Formula & Case & Method & Remark & Molecular adsorption energy (negative if bound) [eV] \\
\hline
amorphous SiO2 with 4.1 OH per nm² & bis(cyclopentadienyl)dihydridomolybdenum adsorbed, 1.45 nm² cell & HSE06-D3(BJ)//r2SCAN+rVV10 & not checked against measurements; one patch of a glass that a learned potential made; the slab has a lower form & -1.36 \\